Within DFT (r2SCAN), Y2Ni4CuGe3 in No. 115 is found to have an unscreened plasma energy of the conduction electrons of 4.19 eV, an unscreened plasma energy (minimum over polarisation directions) of 3.61 eV, an energy of the lowest plasmon mode of 16.01 eV, a −ε_1/ε_2 at 633 nm of 0.27, a solar energy absorption of an opaque layer of 41 % and a light transmittance τ_v of a 10 nm layer of 33 %.

Within DFT (r2SCAN), Sc4Co3Cu in No. 123 is found to have a mean Bader atomic volume of scandium of 11.0 Å3, a mean Bader atomic volume of cobalt of 20.7 Å3 and a mean Bader atomic volume of copper of 21.3 Å3.

Within r²SCAN + SOC, Na2AgInF6 in No. 146 is found to have a valence-band spin splitting Δ_v of 21 meV, a spin-splitting parameter α of the valence band of 0.11 eV Å and a spin-splitting energy ΔE (CB) of 0.00 meV.

Within r²SCAN+rVV10, C17H15BrO in No. 4 is found to have a carbon 2p occupation number per atom of 2.8, an occupied C 2p band centre relative to the VBM of -4.79 eV, a hydrogen 1s occupation number per atom of 0.7, an occupied H 1s band centre relative to the VBM of -5.75 eV, an oxygen 2p occupation number per atom of 4.7 and an occupied O 2p band centre relative to the VBM of -4.42 eV.